## B4 zinc oxide, vacancy-mediated F diffusion on the O sublattice, path: the lowest for long-range travel within one plane, charge +1
HSE06 results
remark: a rival form or path lies close; not checked against measurements
migration volume (positive if pressure raises the barrier): 11.7 Å³
slope of the migration barrier with tensile biaxial strain in the (001) plane: -63 meV/%
slope of the migration barrier with tensile strain under uniaxial stress along [100] (minimum over orientations): -26 meV/%
slope of the migration barrier with tensile strain under uniaxial stress along [100] (maximum over orientations): -6 meV/%

## Ce-substituted Pbca HfO2 (antipolar orthorhombic), Ce/(all cations) = 6.25%, lattice-matched to the polar phase's (111) plane under -2% biaxial strain, own minimum-energy orientation, cation disorder from a single Hf30Ce2O64 SQS
LDA results
remark: not checked against measurements
shortest edge of the pseudocubic cell: 4.953 Å
middle edge of the pseudocubic cell: 4.991 Å
longest edge of the pseudocubic cell: 5.153 Å

## V3CP (Cmcm), r²SCAN meta-GGA geometry, axes labelled b, c, a from longest to shortest
r2SCAN results
ballistic conductance per area (across the (111) plane): 0.692 ×10¹⁵ S/m²

## Ga/Ta-codoped Hf0.5Zr0.5O2 in the antipolar Pbca phase, 6.25 cation% Ga and 6.25 cation% Ta, zero external stress, random alloy modelled by one Hf14Zr14Ga2Ta2O64 SQS
PBEsol results
remark: not checked against measurements
energy relative to the polar Pca21 phase: 0.7 meV per formula unit

## a shorted capacitor of tetragonal (P4mm) PbTiO3 (001) between SrO-ended SrRuO3(001) electrodes, 17 cation planes thick, ending in TiO2, at -3% biaxial strain, cubic perovskite SrRuO3 strained to fit the film, abrupt single-domain model
PBEsol on r²SCAN+rVV10 geometries results
remark: the same calculation in HSE06 missed its lab check; sensitive to spin; carriers spilled into the film in r2SCAN+rVV10, so barriers and fields reflect a pinned band edge, not the interface
electron barrier (interface that the polarization points away from): 1.82 eV
electron barrier (interface that the polarization points toward): -0.54 eV
hole barrier (interface that the polarization points away from): -0.15 eV
hole barrier (interface that the polarization points toward): 2.21 eV

## zirconium disilicide (Cmcm), vacancies created by randomly removing Zr atoms, 5.9 defects per 100 lattice sites, i.e. 18% of the Zr sublattice, static lattice, directionally averaged
LDA + Kubo-Greenwood on PBEsol geometries results
remark: not checked against measurements
residual resistivity: 147 μΩ cm
residual resistivity per defect concentration: 25 μΩ cm per % of sites

## amorphous 2:1:1 indium-gallium-zinc oxide, O atom (bonded to 2 In and 1 Ga; 3.45 Å from the defect) at an O vacancy holding two H (charge +2; as one H on metal and a hydroxyl; the missing O was bonded to 3 In; nearest metals In at 1.9 Å, In at 2.1 Å, In at 2.3 Å, In at 3.1 Å and Ga at 3.3 Å)
r2SCAN results
remark: such values missed their lab check; a learned potential made the glass
quadrupole coupling C_Q of ¹⁷O: 3.21 MHz
field-gradient asymmetry η: 0.73

## O_i in low-density a-InGaZnO4 (ρ = 4.75 g/cm³), where the defect of charge 0 is a peroxide species, first O coordinated to Zn at 1.92 Å and In at 2.20 Å, second to In at 2.14 and 2.31 Å, E_F at the bottom of the conduction band, with respect to 1/2 O2
r2SCAN results
remark: a learned potential made the glass; not checked against measurements, and a related check on crystals missed; one site in one model
formation energy (charge -2): -0.76 eV

## clean Mo(110) surface, surface Mo atom (bonded to H and 10 Mo, and to C of the adsorbate; 0.1 Å above the adsorbate-free surface's top heavy atom) beside reacted AlHMe2 (split into CH3Al (on Mo), H (on Mo) and CH3 (on Mo)), coverage = 0.89/nm2
r²SCAN+rVV10 results
remark: other products may be lower
bond length Mo-H: 2.01 Å
shortest bond length Mo-Mo: 2.69 Å
longest bond length Mo-Mo: 3.16 Å
bond length Mo-C (to the adsorbate): 2.43 Å

## chlorinated monoclinic HfO2(-111), with 9.2 Cl per nm², reaction Hf(OCH3)* + 3 Cl* → Hf vacancy + HfCl3(OCH3)(g) at a top Hf atom (originally bonded to 4 O and 3 Cl), 1.31 nm² cell
rev-vdW-DF2//r²SCAN+rVV10 results
remark: not checked against measurements; includes the strain of a crowded layer; may include a rearrangement of the surface
desorption energy of the etch product: 1.33 eV

## zinc-blende SiGe (F-43m), interstitial Mn, an ordered alloy, net spin 4 μB at charge +1 and 3 μB at charge 0
r2SCAN results
remark: the spin is unsure; this method missed its lab check
transition level above valence band (+1/0): 0.50 eV
transition level below conduction band (+1/0): 0.27 eV

## H-terminated Si(110) except at the reaction site, reaction GeH4(g) → GeH3* + H* (dissociative adsorption) at two bonded surface atoms (bare Si and bare Si), cell cross-section 1.25 nm² parallel to the surface
r²SCAN+rVV10 results
remark: this method missed its lab check on barriers
activation barrier (from the adsorbed state): 0.44 eV
transition-state energy (relative to the separated reactants): 0.05 eV
reverse barrier: 2.54 eV
overall barrier (largest rise from any state to a later one): 0.44 eV

## α-cristobalite SiO2(101) with 4.9 Q³ silanols/nm², O atom (in a molecule with no bond to the surface; bonded to H and C; accepting 2 H bonds from O, donating an H bond to O) of intact adsorbed EtOH, coverage = 0.61/nm2
r²SCAN+rVV10 results
bond length O-H: 0.98 Å
bond length O-C: 1.44 Å
shortest hydrogen-bond length from H to its acceptor (accepted from O): 1.72 Å
hydrogen-bond length from H to its acceptor (donated to O): 1.83 Å
height above the adsorbate-free surface's top heavy atom: 1.2 Å

## α-gallium nitride, N–Si complex (N(i)–Si(Ga)), charge 0, atom: Si with 4 N at 1.66 to 1.79 Å, part of the defect
HSE06 ΔSCF on r²SCAN geometries results
remark: such values missed their lab check; the frozen core may make Si's shifts 10 to 20% too large
core-level Si 2p binding-energy shift (relative to Si on Ga's site at charge +1): -1.11 eV

## clean β-Ga2O3(010), reaction Ga* + 3 Htfac(g) → Ga vacancy holding 3 H + Ga(tfac)3(g) (tfac = trifluoroacetylacetonate) at a top Ga atom (originally bonded to 3 O), simulation cell with a 1.37 nm² cross-section parallel to the surface
HSE06-D3(BJ)//r²SCAN+rVV10 results
remark: r2SCAN+rVV10 missed its lab check on which materials etch; the surface is metastable, as it has a lower form
overall reaction energy per atom removed: -3.91 eV

## rock salt-type Al0.67Sc0.33N:B (8.33% of cations), zero external stress, random alloy modelled by one Al28Sc16B4N48 SQS
PBEsol results
remark: not checked against measurements
lattice constant a: 4.225 Å

## bare Ir(111), C atom (bonded to O and 2 C, and to Ir of the surface; C-O 1.40 Å, C-C 1.44 to 1.52 Å, C-surface Ir 2.12 Å) of intact adsorbed hexafluoroacetylacetone (enol), coverage 0.98 per nm²
r²SCAN+rVV10 results
height above the adsorbate-free surface's top heavy atom: 2.2 Å

## P21/c HfO2 with 6.25% of the cations replaced by Sr, charge-balanced by O vacancies at 3.12% site concentration, zero external stress, random alloy modelled by one Hf30Sr2O62 SQS
HSE06 on r²SCAN+rVV10 geometries results
remark: not checked against measurements
energy relative to the polar Pca21 phase: -34.9 meV per formula unit

## gaseous CH3C(CH3)2CH3
PBE0-D3(BJ) results
dipole moment: 0.00 D
HOMO energy: -8.99 eV
calculated HOMO-LUMO gap: 8.80 eV
zero-point energy: 418.2 kJ/mol
standard entropy at 298 K: 305 J/(mol K)

## Rh(111): AlH2(N(CH3)3)* -> AlH(N(CH3)3)* + H*
r²SCAN+rVV10//rev-vdW-DF2 results
remark: this method puts whole depositions too far uphill; the slab's lower magnetic state isn't used
reaction energy (each species adsorbed separately): -0.04 eV

## gas-phase ion-pair formation e⁻ + Hf(EtCp)(NMe2) → Hf(EtCp)⁺ + NMe2⁻ + e⁻
B2GP-PLYP-D3(BJ)//ωB97X-D3(BJ) results
remark: not checked against measurements; a ground state's spin is unsure
thermochemical threshold energy at 0 K: 9.30 eV

## single extra Al atom in B- and P-containing silicate glass (BPSG) with 3 B and 2 P per 14 Si, E_F = E_g/2 above the VBM
HSE06 on r²SCAN geometries results
remark: not checked against measurements; the glass is a bond-switching model
most stable charge state: 1 e

## fluorosilicate glass (SiOF) with 7 atomic percent fluorine (model composition Si36F8O68), reaction Si-O + HCl → Si-Cl + H-O of one molecule with one Si-O bond, at one 1.62 Å bond picked for a low product, with the attacked Si bonded to 1 F and 3 O, and the leaving O to 2 Si at an angle of 135° to the bond, in the product
r²SCAN+rVV10 results
remark: the glass is a bond-switching model
Bader charge of the attacked Si: 3.20 e
Bader charge of the leaving O: -1.47 e
Bader charge of the molecule's Cl: -0.75 e
Bader charge of the transferred H: 0.68 e

## gas-phase reaction B(vinyl)Cl2 → BCl2 + vinyl
PBE0-D3(BJ) results
remark: not checked against measurements
bond dissociation enthalpy at 298 K: 473.8 kJ/mol
reaction entropy at 298 K and 1 bar: 177 J/(mol K)

## NiAl (Pm-3m), Hf on Ni's site at the antiphase boundary on (112), with a shift of 1/2[11-1]
PBEsol on r²SCAN geometries results
remark: not checked against measurements; the reference site may not be converged; may be too low, as whole planes slid
segregation energy (on the site nearest the fault plane, negative if bound): -1.527 eV

## borophosphosilicate glass with three B and two P to 14 Si (modelled as Si28B6P4O75), reaction P-O + NH3 → P-NH2 + H-O of one molecule with one P-O bond, at one 1.58 Å bond picked as typical, with the attacked P bonded to 4 O, and the leaving O to 1 B and 1 P at an angle of 140° to the bond
PBE0-D3(BJ) on r²SCAN+rVV10 geometries results
remark: the glass is a bond-switching model
calculated gap of the cell at Γ (before the molecule comes): 7.81 eV
calculated gap of the cell at Γ (with the molecule beside it, before it reacts): 7.69 eV
calculated gap of the cell at Γ (at the transition state): 6.74 eV
calculated gap of the cell at Γ (in the product): 7.67 eV

## 3C-silicon carbide (F-43m), Si-site Ga (GaSi), q = -1, without phonon-carrier scattering
r²SCAN + T-matrix and Boltzmann transport results
remark: this method missed its lab check on dopants that give free carriers; the defect's scattering is probably a little low; may not be converged in the phonon mesh
lattice thermal conductivity at 300 K (1e17 defects/cm³): 503 W/(m K)
lattice thermal conductivity at 300 K (1e18 defects/cm³): 490 W/(m K)
lattice thermal conductivity at 300 K (1e19 defects/cm³): 415 W/(m K)
lattice thermal conductivity at 300 K (1e20 defects/cm³): 255 W/(m K)
lattice thermal conductivity at 300 K (1e21 defects/cm³): 117 W/(m K)

## aluminum-doped HfO2 in the polar Pca2_1 phase, Al on 6.25% of cation sites with compensating V_O on 1.56% of O sites, (001) thin film under -3% biaxial strain, one quasirandom Hf30Al2O63 supercell
LDA results
remark: not checked against measurements
mean static permittivity (at fixed strain): 21.5
static permittivity normal to the film (at fixed strain): 25.3
mean optical permittivity: 5.09
static permittivity along the long axis a (at fixed strain): 17.9
static permittivity along b (at fixed strain): 21.3
static permittivity along the polar axis c (at fixed strain): 25.3

## aluminum nitride (P63mc), shear displacement of 1/3[-12-10] across the (10-10) slip plane, interplanar spacing at the slip plane 1.75 Å, 3% compressive strain normal to the slip plane, work against the constant normal stress included
PBEsol on r²SCAN geometries results
remark: not checked against measurements
unstable stacking fault energy (relaxed only along the normal): 2710 mJ/m²

## 4-layer stack of GaS in AbbA BccB CaaC AbbA stacking, anion positions in capital letters, lowest atomic plane first
HSE06-D3(BJ) on r²SCAN+rVV10 geometries results
remark: not checked against measurements
electrostatic potential step (vacuum above minus below): -20.9 mV
out-of-plane 2D polarization (positive upward): -0.185 pC/m

## bare Cu(111), reaction [C6H5S]* + HfCl4 → Cl* + [C6H5S]HfCl3 at a full inhibitor layer of benzenethiol (bound by PhSH → C6H5S* + ½ H2; 5.4 per nm²), 1.48 nm² cell
rev-vdW-DF2//r²SCAN+rVV10 results
remark: not checked against measurements; a higher saddle may lie on the way; an inhibitor lifts off the surface, over an unknown barrier; from a constrained structure, not a true saddle
transition-state energy (relative to the separated reactants): 0.65 eV
activation barrier (from the adsorbed state): 0.98 eV

## an As dangling bond (backed by one As, one Ga and one In) near the interface of Al2O3 on As-terminated In0.5Ga0.5As(001), 1.4 Å into the In0.5Ga0.5As from interface 2, the lower As-terminated (001) face of In0.5Ga0.5As against Al2O3, total charge 0, reaction: As• + NH3 → As-NH2 + H
RPBE results
remark: one path at one site in one model; the bonds that change differ from those named; the released atom ends up bonded, not free; the products have a lower arrangement; not checked against measurements
reverse barrier: 0.48 eV
reaction energy (final less initial state): 0.40 eV